Simulation summary

compound & symmetry & system & functional & remark & result \\
\hline
Ni2Al3 & P-3m1 & Zn migration by the vacancy mechanism, on Al's site, paired with a vacancy of Al & DFT (r2SCAN) & not checked against measurements; an upper bound; activation energies built on it missed their lab check & E$_{m}$ in the (001) plane 0.78 eV; upper bound on the migration barrier for three-dimensional diffusion 1.10 eV; highest saddle-point energy for solute jumps, relative to the most stable solute–vacancy pair 0.63 eV \\
Pd$_{2}$Si & P$\bar{6}$2m & interstitial Al diffusion & optB86b-vdW on r2SCAN geometries & not checked against measurements; a lower path may be missing & migration barrier E$_{m}$ (∥ [001]) 3.32 eV; upper bound on the migration barrier for three-dimensional diffusion 3.48 eV; transition-state solution energy of Al, highest saddle, vs. elemental bulk Al 2.69 eV \\
OsAl & Pm$\bar{3}$m & Fe diffusion via vacancies, on Al's site, paired with a vacancy of Al & RPBE on r2SCAN geometries & not checked against measurements; activation energies built on it missed their lab check & migration barrier in all three dimensions 4.11 eV; highest saddle-point energy for solute jumps, relative to the most stable solute–vacancy pair 4.39 eV \\
VN & P$\bar{6}$m2 & Al diffusion via vacancies, starting from Al on N's site and a vacancy of N, whose lowest pair has Al moved to V's site & DFT (r2SCAN) & not checked against measurements; a structure wasn't relaxed in its final electronic state; an upper bound; activation energies built on it missed their lab check & E$_{m}$ in the (001) plane 3.01 eV; upper bound on the migration barrier for three-dimensional diffusion 3.32 eV; highest saddle-point energy for solute jumps, relative to the most stable solute–vacancy pair 1.99 eV \\
BN & F-43m & Zr migration by the vacancy mechanism, path: the lowest for long-range travel, on B's site, paired with a vacancy of B, charge -2 & DFT (PBEsol) & not checked against measurements & migration energy barrier 4.86 eV; volume of migration, defined as +∂E$_{m}$/∂p 1.2 Å^3; dE_m/dε for in-plane biaxial strain, (001) plane (ε > 0 in tension, min. over orientations) -153 meV/%; biaxial strain sensitivity of the activation energy for migration, (001) plane, tension positive, signed maximum over orientations 164 meV/%; minimum strain derivative of the migration barrier over orientations, uniaxial stress along [110] (tensile strain positive) -227 meV/%; upper limit over orientations of the slope of hopping barrier versus tensile strain, uniaxial loading along [110] 201 meV/% \\
Mo2C & Pbcn & Mn migration by the vacancy mechanism, on Mo's site, paired with a vacancy of Mo, axes a < c < b & DFT (r2SCAN) & not checked against measurements; a lower path may be missing; activation energies built on it missed their lab check & migration barrier E$_{m}$ (∥ [100]) 2.58 eV; upper bound on the migration barrier within the (010) plane 2.70 eV; upper bound on the migration barrier for three-dimensional diffusion 2.73 eV; highest saddle-point energy for solute jumps, relative to the most stable solute–vacancy pair 1.77 eV \\
diffusion of the pair of substitutional S and a vacancy on Si sites along the Σ3 (112)[1-10] symmetric tilt grain boundary in fluorite CoSi2 & - & - & DFT (r2SCAN) & not checked against measurements & ΔE$_{m}$ ([1$\bar{1}$0]) 1.58 eV; ΔE$_{m}$ ([11$\bar{1}$]) 2.42 eV; migration barrier along the easiest direction, referenced to bulk -0.50 eV; migration barrier in the easiest direction minus the bulk's, plus the segregation energy -1.40 eV \\
NbN & P$\bar{6}$m2 & interstitial Sb diffusion & PBEsol on r2SCAN geometries & not checked against measurements; a lower path may be missing & E$_{m}$ in the (001) plane 3.89 eV; upper bound on the migration barrier for three-dimensional diffusion 4.15 eV; transition-state solution energy of Sb, highest saddle, vs. elemental bulk Sb 17.10 eV; diffusion barrier between interstitial sites, excluding paths that rest on a host atom's site 2.41 eV \\
WC & P-6m2 & Cd migration by the interstitial mechanism & PBEsol on r2SCAN geometries & not checked against measurements & E$_{m}$ in the (001) plane 1.60 eV; upper bound on the migration barrier for three-dimensional diffusion 4.54 eV; transition-state solution energy of Cd, highest saddle, vs. elemental bulk Cd 15.72 eV; energy of the true interstitial relative to the lowest-energy configuration, in which it occupies a host site 0.79 eV; diffusion barrier between interstitial sites, excluding paths that rest on a host atom's site 4.07 eV \\
Ti$_{2}$AlN & P6$_{3}$/mmc & Bi diffusion via vacancies, on Al's site, paired with a vacancy of Al & optB86b-vdW on r2SCAN geometries & not checked against measurements; activation energies built on it missed their lab check & E$_{m}$ in the (001) plane 0.76 eV; highest saddle-point energy for solute jumps, relative to the most stable solute–vacancy pair 0.48 eV \\
MoSi$_{2}$ & I4/mmm & Co diffusion via vacancies, on Si's site, paired with a vacancy of Si & RPBE on r2SCAN geometries & not checked against measurements; an upper bound; activation energies built on it missed their lab check & E$_{m}$ in the (001) plane 0.52 eV; upper bound on the migration barrier for three-dimensional diffusion 2.02 eV \\
diffusion of the pair of substitutional Cu and a vacancy on Ni sites in bulk NiAl & - & - & RPBE & the same calculation in r2SCAN missed its lab check & activation energy for migration 2.40 eV \\